{"compound": "vapor-phase oxidative addition (OA) step IrCl3 + HCl → IrHCl4", "method": "transition-state theory with Eckart tunneling on r²SCAN-D4//ωB97X-D3(BJ)", "remark": "the same calculation in ωB97M-V missed its lab check on rates; may be far slower at low pressure; strong spin-orbit coupling is left out", "log₁₀[k∞(100 °C)/(cm³ molec⁻¹ s⁻¹)]": -9.5, "log₁₀[k∞(200 °C)/(cm³ molec⁻¹ s⁻¹)]": -9.7, "log₁₀[k∞(300 °C)/(cm³ molec⁻¹ s⁻¹)]": -10.1, "log₁₀[k∞(400 °C)/(cm³ molec⁻¹ s⁻¹)]": -10.5}
{"compound": "gas-phase ligand exchange Si(CH3)3(N(CH3)2) + Al(CH3)3 → Si(CH3)4 + Al(N(CH3)2)(CH3)2", "method": "transition-state theory with Eckart tunneling on PW6B95-D3(BJ)//ωB97X-D3(BJ)", "remark": "not checked against measurements", "log₁₀[k∞(100 °C)/(cm³ molec⁻¹ s⁻¹)]": -25.9, "log₁₀[k∞(200 °C)/(cm³ molec⁻¹ s⁻¹)]": -24.0, "log₁₀[k∞(300 °C)/(cm³ molec⁻¹ s⁻¹)]": -22.8, "log₁₀[k∞(400 °C)/(cm³ molec⁻¹ s⁻¹)]": -21.9}
{"compound": "vapor-phase conversion of SiF4 and Al(CH3)2Cl into SiClF3 and Al(CH3)2F by exchange of ligands", "method": "transition-state theory with Eckart tunneling on PBE0-D3(BJ)//ωB97X-D3(BJ)", "remark": "not checked against measurements", "log₁₀[k∞(100 °C)/(cm³ molec⁻¹ s⁻¹)]": -17.9, "log₁₀[k∞(200 °C)/(cm³ molec⁻¹ s⁻¹)]": -17.3, "log₁₀[k∞(300 °C)/(cm³ molec⁻¹ s⁻¹)]": -16.8, "log₁₀[k∞(400 °C)/(cm³ molec⁻¹ s⁻¹)]": -16.4}
{"compound": "gas-phase reaction HfCp2Cl2 + cyclo[CH2SiH2CH2SiH2] → Hf(CH2SiH2CH2SiH2Cl)Cp2Cl", "system": "second reactant: a molecular model of a carbosilane ring of two Si; surface modeled: a low-k organosilicate", "method": "transition-state theory with Eckart tunneling on r²SCAN-D4//ωB97X-D3(BJ)", "remark": "not checked against measurements; another of the model's groups binds in the highest saddle, which may lie too low", "log₁₀[k∞(100 °C)/(cm³ molec⁻¹ s⁻¹)]": -39.9, "log₁₀[k∞(200 °C)/(cm³ molec⁻¹ s⁻¹)]": -34.8, "log₁₀[k∞(300 °C)/(cm³ molec⁻¹ s⁻¹)]": -31.5, "log₁₀[k∞(400 °C)/(cm³ molec⁻¹ s⁻¹)]": -29.2}
{"compound": "gas-phase reaction C6H5NH2 + cyclo[CH2SiH2CH2SiH2] → C6H5NHSiH2CH2SiH2CH3", "system": "second reactant: a molecular model of a carbosilane ring of two Si; surface modeled: a low-k organosilicate", "method": "transition-state theory with Eckart tunneling on PW6B95-D3(BJ)//ωB97X-D3(BJ)", "remark": "not checked against measurements", "log₁₀[k∞(100 °C)/(cm³ molec⁻¹ s⁻¹)]": -35.1, "log₁₀[k∞(200 °C)/(cm³ molec⁻¹ s⁻¹)]": -30.9, "log₁₀[k∞(300 °C)/(cm³ molec⁻¹ s⁻¹)]": -28.2, "log₁₀[k∞(400 °C)/(cm³ molec⁻¹ s⁻¹)]": -26.2}
{"compound": "gas-phase silylation reaction Ni(CH2CHCH2)2 + Si2H6 → Ni(CH2CHCH2)(SiH3) + SiH3CH2CHCH2", "method": "transition-state theory with Eckart tunneling on PW6B95-D3(BJ)//ωB97X-D3(BJ)", "remark": "not checked against measurements; overstated, as the saddle lies below the reactants", "log₁₀[k∞(100 °C)/(cm³ molec⁻¹ s⁻¹)]": -21.0, "log₁₀[k∞(200 °C)/(cm³ molec⁻¹ s⁻¹)]": -18.1, "log₁₀[k∞(300 °C)/(cm³ molec⁻¹ s⁻¹)]": -16.9, "log₁₀[k∞(400 °C)/(cm³ molec⁻¹ s⁻¹)]": -16.6}
{"compound": "bimolecular gas-phase addition step SiH4 + MoO2Cl2 → MoH(O)(SiH3O)Cl2", "method": "transition-state theory with Eckart tunneling on ωB97M-V//ωB97X-D3(BJ)", "remark": "not checked against measurements; may be far slower at low pressure", "log₁₀[k∞(100 °C)/(cm³ molec⁻¹ s⁻¹)]": -26.1, "log₁₀[k∞(200 °C)/(cm³ molec⁻¹ s⁻¹)]": -23.4, "log₁₀[k∞(300 °C)/(cm³ molec⁻¹ s⁻¹)]": -21.6, "log₁₀[k∞(400 °C)/(cm³ molec⁻¹ s⁻¹)]": -20.3}
{"compound": "vapor-phase conversion of SiCl4 and AlH3 into SiHCl3 and AlH2Cl by exchange of ligands", "method": "transition-state theory with Eckart tunneling on CCSD(T)//ωB97X-D3(BJ)", "remark": "not checked against measurements", "log₁₀[k∞(100 °C)/(cm³ molec⁻¹ s⁻¹)]": -15.4, "log₁₀[k∞(200 °C)/(cm³ molec⁻¹ s⁻¹)]": -15.0, "log₁₀[k∞(300 °C)/(cm³ molec⁻¹ s⁻¹)]": -14.7, "log₁₀[k∞(400 °C)/(cm³ molec⁻¹ s⁻¹)]": -14.4}
{"compound": "the gas-phase addition MoO2F2 + BCl3 → MoO(BCl2O)ClF2", "method": "transition-state theory with Eckart tunneling on PBE0-D3(BJ)//ωB97X-D3(BJ)", "remark": "not checked against measurements; a lower saddle may exist; may be far slower at low pressure", "log₁₀[k∞(100 °C)/(cm³ molec⁻¹ s⁻¹)]": -16.7, "log₁₀[k∞(200 °C)/(cm³ molec⁻¹ s⁻¹)]": -16.2, "log₁₀[k∞(300 °C)/(cm³ molec⁻¹ s⁻¹)]": -15.9, "log₁₀[k∞(400 °C)/(cm³ molec⁻¹ s⁻¹)]": -15.6}
{"compound": "the gas-phase ligand exchange MoF5 + SiH2Cl2 → MoClF4 + SiH2ClF", "method": "transition-state theory with Eckart tunneling on ωB97M-V//ωB97X-D3(BJ)", "remark": "not checked against measurements", "log₁₀[k∞(100 °C)/(cm³ molec⁻¹ s⁻¹)]": -17.3, "log₁₀[k∞(200 °C)/(cm³ molec⁻¹ s⁻¹)]": -16.8, "log₁₀[k∞(300 °C)/(cm³ molec⁻¹ s⁻¹)]": -16.5, "log₁₀[k∞(400 °C)/(cm³ molec⁻¹ s⁻¹)]": -16.2}
{"compound": "the gas-phase oxidative addition NbCp(CO)3 + H2 → NbH2Cp(CO)3", "method": "transition-state theory with Eckart tunneling on r²SCAN-D4//ωB97X-D3(BJ)", "remark": "the same calculation in ωB97M-V missed its lab check on rates; in ωB97M-V at 300 °C it's limited by collisions, so only an upper bound; overstated, as the saddle lies below the reactants; may be far slower at low pressure", "log₁₀[k∞(100 °C)/(cm³ molec⁻¹ s⁻¹)]": -8.8, "log₁₀[k∞(200 °C)/(cm³ molec⁻¹ s⁻¹)]": -8.8, "log₁₀[k∞(300 °C)/(cm³ molec⁻¹ s⁻¹)]": -8.7, "log₁₀[k∞(400 °C)/(cm³ molec⁻¹ s⁻¹)]": -8.8}
{"compound": "gas-phase abstraction Ir(MeCp)(cod) + OH → Ir(cyclo[C(CH2)CHCHCHCH])(cod) + H2O", "system": "cod: 1,5-cyclooctadiene", "method": "transition-state theory with Eckart tunneling on r²SCAN-D4//ωB97X-D3(BJ)", "remark": "not checked against measurements; overstated, as the saddle lies below the reactants", "log₁₀[k∞(100 °C)/(cm³ molec⁻¹ s⁻¹)]": -9.3, "log₁₀[k∞(200 °C)/(cm³ molec⁻¹ s⁻¹)]": -9.4, "log₁₀[k∞(300 °C)/(cm³ molec⁻¹ s⁻¹)]": -9.8, "log₁₀[k∞(400 °C)/(cm³ molec⁻¹ s⁻¹)]": -10.2}
{"compound": "vapor-phase conversion of MoBr4 and AlH3 into MoHBr3 and AlH2Br by exchange of ligands", "method": "transition-state theory with Eckart tunneling on PW6B95-D3(BJ)//ωB97X-D3(BJ)", "remark": "not checked against measurements; in ωB97M-V at 300 °C it's limited by collisions, so only an upper bound; part of the path wasn't followed, so the barrier may be higher; overstated, as the saddle lies below the reactants", "log₁₀[k∞(100 °C)/(cm³ molec⁻¹ s⁻¹)]": -9.4, "log₁₀[k∞(200 °C)/(cm³ molec⁻¹ s⁻¹)]": -9.3, "log₁₀[k∞(300 °C)/(cm³ molec⁻¹ s⁻¹)]": -9.3, "log₁₀[k∞(400 °C)/(cm³ molec⁻¹ s⁻¹)]": -9.3}
{"compound": "gas-phase reaction Si(CH3)3(OCH3) + Si(CH3)(OSiH3)3 → Si(CH3)4 + Si(OCH3)(OSiH3)3", "system": "second reactant: a molecular model of a methyl; surface modeled: a low-k organosilicate", "method": "transition-state theory with Eckart tunneling on PW6B95-D3(BJ)//ωB97X-D3(BJ)", "remark": "not checked against measurements", "log₁₀[k∞(100 °C)/(cm³ molec⁻¹ s⁻¹)]": -49.2, "log₁₀[k∞(200 °C)/(cm³ molec⁻¹ s⁻¹)]": -42.7, "log₁₀[k∞(300 °C)/(cm³ molec⁻¹ s⁻¹)]": -38.3, "log₁₀[k∞(400 °C)/(cm³ molec⁻¹ s⁻¹)]": -35.2}
{"compound": "gas-phase protolysis Ni(tmeda)Cl2 + HCOOH → Ni(tmeda)(HCOO)Cl + HCl", "system": "tmeda: tetramethylethylenediamine", "method": "transition-state theory with Eckart tunneling on PBE0-D3(BJ)//ωB97X-D3(BJ)", "remark": "the same calculation in ωB97M-V missed its lab check on rates", "log₁₀[k∞(100 °C)/(cm³ molec⁻¹ s⁻¹)]": -17.2, "log₁₀[k∞(200 °C)/(cm³ molec⁻¹ s⁻¹)]": -16.8, "log₁₀[k∞(300 °C)/(cm³ molec⁻¹ s⁻¹)]": -16.5, "log₁₀[k∞(400 °C)/(cm³ molec⁻¹ s⁻¹)]": -16.2}
{"compound": "gas-phase reaction Si(CH3)3(N(CH3)2) + Si(OH)(OSiH3)3 → Si(OH)(CH3)3 + Si(OSiH3)3(N(CH3)2)", "system": "second reactant: a molecular model of a lone silanol; surface modeled: silica", "method": "transition-state theory with Eckart tunneling on r²SCAN-D4//ωB97X-D3(BJ)", "remark": "not checked against measurements; part of the path wasn't followed, so the barrier may be higher", "log₁₀[k∞(100 °C)/(cm³ molec⁻¹ s⁻¹)]": -30.6, "log₁₀[k∞(200 °C)/(cm³ molec⁻¹ s⁻¹)]": -28.2, "log₁₀[k∞(300 °C)/(cm³ molec⁻¹ s⁻¹)]": -26.6, "log₁₀[k∞(400 °C)/(cm³ molec⁻¹ s⁻¹)]": -25.5}
{"compound": "vapor-phase abstraction reaction of SiF4 with hydrogen atoms producing SiF3 and HF", "method": "transition-state theory with Eckart tunneling on PW6B95-D3(BJ)//ωB97X-D3(BJ)", "log₁₀[k∞(100 °C)/(cm³ molec⁻¹ s⁻¹)]": -34.3, "log₁₀[k∞(200 °C)/(cm³ molec⁻¹ s⁻¹)]": -29.1, "log₁₀[k∞(300 °C)/(cm³ molec⁻¹ s⁻¹)]": -25.7, "log₁₀[k∞(400 °C)/(cm³ molec⁻¹ s⁻¹)]": -23.2}
{"compound": "the gas-phase oxidative addition Rh(Me-amd)(CO) + H2O → RhH(Me-amd)(OH)(CO)", "system": "Me-amd: N,N'-dimethylacetamidinate", "method": "transition-state theory with Eckart tunneling on ωB97M-V//ωB97X-D3(BJ)", "remark": "this method missed its lab check on rates; may be far slower at low pressure", "log₁₀[k∞(100 °C)/(cm³ molec⁻¹ s⁻¹)]": -17.3, "log₁₀[k∞(200 °C)/(cm³ molec⁻¹ s⁻¹)]": -16.6, "log₁₀[k∞(300 °C)/(cm³ molec⁻¹ s⁻¹)]": -16.1, "log₁₀[k∞(400 °C)/(cm³ molec⁻¹ s⁻¹)]": -15.7}
{"compound": "gas-phase reaction MoOF4 + SiH3OH → Mo(OSiH3)(OH)F4", "system": "second reactant: a molecular model of a lone silanol, in its smallest model; surface modeled: silica", "method": "transition-state theory with Eckart tunneling on r²SCAN-D4//ωB97X-D3(BJ) (ωB97X-V for some structures)", "remark": "not checked against measurements", "log₁₀[k∞(100 °C)/(cm³ molec⁻¹ s⁻¹)]": -23.4, "log₁₀[k∞(200 °C)/(cm³ molec⁻¹ s⁻¹)]": -21.7, "log₁₀[k∞(300 °C)/(cm³ molec⁻¹ s⁻¹)]": -20.5, "log₁₀[k∞(400 °C)/(cm³ molec⁻¹ s⁻¹)]": -19.6}
{"compound": "gas-phase protolysis WH2Cp2 + HCl → WHCp2Cl + H2", "method": "transition-state theory with Eckart tunneling on PW6B95-D3(BJ)//ωB97X-D3(BJ)", "remark": "the same calculation in ωB97M-V missed its lab check on rates", "log₁₀[k∞(100 °C)/(cm³ molec⁻¹ s⁻¹)]": -27.9, "log₁₀[k∞(200 °C)/(cm³ molec⁻¹ s⁻¹)]": -24.6, "log₁₀[k∞(300 °C)/(cm³ molec⁻¹ s⁻¹)]": -22.5, "log₁₀[k∞(400 °C)/(cm³ molec⁻¹ s⁻¹)]": -20.9}
{"compound": "vapor-phase conversion of Al(CH3)2Cl and SiCl4 into Al(CH3)Cl2 and SiCl3CH3 by exchange of ligands", "method": "transition-state theory with Eckart tunneling on PBE0-D3(BJ)//ωB97X-D3(BJ)", "remark": "not checked against measurements", "log₁₀[k∞(100 °C)/(cm³ molec⁻¹ s⁻¹)]": -27.0, "log₁₀[k∞(200 °C)/(cm³ molec⁻¹ s⁻¹)]": -24.6, "log₁₀[k∞(300 °C)/(cm³ molec⁻¹ s⁻¹)]": -22.9, "log₁₀[k∞(400 °C)/(cm³ molec⁻¹ s⁻¹)]": -21.8}
{"compound": "gas-phase oxidative addition Ir(MeCp) + H2O → IrH(MeCp)(OH)", "method": "transition-state theory with Eckart tunneling on ωB97M-V//ωB97X-D3(BJ)", "remark": "this method missed its lab check on rates; needs a change of spin, so may be far slower; overstated, as the saddle lies below the reactants; may be far slower at low pressure; strong spin-orbit coupling is left out", "singlet-channel log₁₀[k∞(100 °C)/(cm³ molecule⁻¹ s⁻¹)]": -9.3, "singlet-channel log₁₀[k∞(200 °C)/(cm³ molecule⁻¹ s⁻¹)]": -9.4, "singlet-channel log₁₀[k∞(300 °C)/(cm³ molecule⁻¹ s⁻¹)]": -9.9, "singlet-channel log₁₀[k∞(400 °C)/(cm³ molecule⁻¹ s⁻¹)]": -10.4}
{"compound": "gas-phase formation of Sn(NH2NH)Cl3 and HCl from SnCl4 and N2H4 by protonolysis", "method": "transition-state theory with Eckart tunneling on r²SCAN-D4//ωB97X-D3(BJ)", "remark": "the same calculation in ωB97M-V missed its lab check on rates", "log₁₀[k∞(100 °C)/(cm³ molec⁻¹ s⁻¹)]": -18.9, "log₁₀[k∞(200 °C)/(cm³ molec⁻¹ s⁻¹)]": -17.8, "log₁₀[k∞(300 °C)/(cm³ molec⁻¹ s⁻¹)]": -17.0, "log₁₀[k∞(400 °C)/(cm³ molec⁻¹ s⁻¹)]": -16.5}
{"compound": "gas-phase protolysis Ru(C2H5)Cp(CO)2 + HI → RuCpI(CO)2 + C2H6", "method": "transition-state theory with Eckart tunneling on r²SCAN-D4//ωB97X-D3(BJ)", "remark": "the same calculation in ωB97M-V missed its lab check on rates", "log₁₀[k∞(100 °C)/(cm³ molec⁻¹ s⁻¹)]": -21.3, "log₁₀[k∞(200 °C)/(cm³ molec⁻¹ s⁻¹)]": -19.8, "log₁₀[k∞(300 °C)/(cm³ molec⁻¹ s⁻¹)]": -18.8, "log₁₀[k∞(400 °C)/(cm³ molec⁻¹ s⁻¹)]": -18.0}
{"compound": "gas-phase abstraction Rh(MeCp)(chd) + H → Rh(cyclo[C(CH2)CHCHCHCH])(chd) + H2", "system": "chd: 1,3-cyclohexadiene", "method": "transition-state theory with Eckart tunneling on PBE0-D3(BJ)//ωB97X-D3(BJ)", "remark": "not checked against measurements", "log₁₀[k∞(100 °C)/(cm³ molec⁻¹ s⁻¹)]": -13.0, "log₁₀[k∞(200 °C)/(cm³ molec⁻¹ s⁻¹)]": -12.7, "log₁₀[k∞(300 °C)/(cm³ molec⁻¹ s⁻¹)]": -12.4, "log₁₀[k∞(400 °C)/(cm³ molec⁻¹ s⁻¹)]": -12.2}
{"compound": "the gas-phase reaction Hf(CH3)2Cp2 + B(OH)(OSiH3)2 → Hf(OB(OSiH3)2)(CH3)2Cp + CpH", "system": "second reactant: a molecular model of boron's hydroxyl; surface modeled: silica", "method": "transition-state theory with Eckart tunneling on ωB97M-V//ωB97X-D3(BJ)", "remark": "not checked against measurements; part of the path wasn't followed, so the barrier may be higher", "log₁₀[k∞(100 °C)/(cm³ molec⁻¹ s⁻¹)]": -27.3, "log₁₀[k∞(200 °C)/(cm³ molec⁻¹ s⁻¹)]": -25.0, "log₁₀[k∞(300 °C)/(cm³ molec⁻¹ s⁻¹)]": -23.5, "log₁₀[k∞(400 °C)/(cm³ molec⁻¹ s⁻¹)]": -22.4}
{"compound": "the gas-phase silylation AlH(CH3)2 + Si2Cl6 → Al(SiCl3)(CH3)2 + SiHCl3", "method": "transition-state theory with Eckart tunneling on PW6B95-D3(BJ)//ωB97X-D3(BJ)", "remark": "not checked against measurements; a far lower saddle may exist", "log₁₀[k∞(100 °C)/(cm³ molec⁻¹ s⁻¹)]": -21.5, "log₁₀[k∞(200 °C)/(cm³ molec⁻¹ s⁻¹)]": -20.1, "log₁₀[k∞(300 °C)/(cm³ molec⁻¹ s⁻¹)]": -19.2, "log₁₀[k∞(400 °C)/(cm³ molec⁻¹ s⁻¹)]": -18.6}
{"compound": "gas-phase abstraction Ir(EtCp)(chd) + OH → Ir(cyclo[CH2CHCHCHCHCH])(EtCp) + H2O", "system": "chd: 1,3-cyclohexadiene", "method": "transition-state theory with Eckart tunneling on PBE0-D3(BJ)//ωB97X-D3(BJ)", "remark": "not checked against measurements; part of the path wasn't followed, so the barrier may be higher; overstated, as the saddle lies below the reactants", "log₁₀[k∞(100 °C)/(cm³ molec⁻¹ s⁻¹)]": -9.3, "log₁₀[k∞(200 °C)/(cm³ molec⁻¹ s⁻¹)]": -9.4, "log₁₀[k∞(300 °C)/(cm³ molec⁻¹ s⁻¹)]": -9.7, "log₁₀[k∞(400 °C)/(cm³ molec⁻¹ s⁻¹)]": -10.1}
{"compound": "vapor-phase conversion of NbF5 and SiH2I2 into NbF4I and SiH2FI by exchange of ligands", "method": "transition-state theory with Eckart tunneling on CCSD(T)//ωB97X-D3(BJ)", "remark": "not checked against measurements; its basis overbinds saddles with such heavy atoms, so the barrier is probably too low", "log₁₀[k∞(100 °C)/(cm³ molec⁻¹ s⁻¹)]": -21.4, "log₁₀[k∞(200 °C)/(cm³ molec⁻¹ s⁻¹)]": -20.0, "log₁₀[k∞(300 °C)/(cm³ molec⁻¹ s⁻¹)]": -19.1, "log₁₀[k∞(400 °C)/(cm³ molec⁻¹ s⁻¹)]": -18.4}
{"compound": "gas-phase abstraction Ru(cymene)(tmm) + OH → Ru(cyclo[C(CH(CH2)(CH3))CHCHC(CH3)CHCH])(tmm) + H2O", "system": "cymene: p-cymene, tmm: trimethylenemethane", "method": "transition-state theory with Eckart tunneling on PBE0-D3(BJ)//ωB97X-D3(BJ)", "remark": "not checked against measurements", "log₁₀[k∞(100 °C)/(cm³ molec⁻¹ s⁻¹)]": -12.0, "log₁₀[k∞(200 °C)/(cm³ molec⁻¹ s⁻¹)]": -12.3, "log₁₀[k∞(300 °C)/(cm³ molec⁻¹ s⁻¹)]": -12.5, "log₁₀[k∞(400 °C)/(cm³ molec⁻¹ s⁻¹)]": -12.6}
{"compound": "vapor-phase conversion of WCl6 and Si2H6 into WHCl5 and SiH3SiH2Cl by exchange of ligands", "method": "transition-state theory with Eckart tunneling on CCSD(T)//ωB97X-D3(BJ)", "remark": "not checked against measurements; part of the path wasn't followed, so the barrier may be higher; its basis overbinds saddles with such heavy atoms, so the barrier is probably too low", "log₁₀[k∞(100 °C)/(cm³ molec⁻¹ s⁻¹)]": -25.2, "log₁₀[k∞(200 °C)/(cm³ molec⁻¹ s⁻¹)]": -22.8, "log₁₀[k∞(300 °C)/(cm³ molec⁻¹ s⁻¹)]": -21.2, "log₁₀[k∞(400 °C)/(cm³ molec⁻¹ s⁻¹)]": -20.0}
{"compound": "the gas-phase ligand exchange Ru(MeCp)2 + AlH3 → RuH(MeCp) + AlH2(MeCp)", "method": "transition-state theory with Eckart tunneling on r²SCAN-D4//ωB97X-D3(BJ)", "remark": "not checked against measurements; in ωB97M-V at 300 °C it's limited by the products' separation, so only an upper bound", "log₁₀[k∞(100 °C)/(cm³ molec⁻¹ s⁻¹)]": -42.6, "log₁₀[k∞(200 °C)/(cm³ molec⁻¹ s⁻¹)]": -34.7, "log₁₀[k∞(300 °C)/(cm³ molec⁻¹ s⁻¹)]": -29.5, "log₁₀[k∞(400 °C)/(cm³ molec⁻¹ s⁻¹)]": -25.9}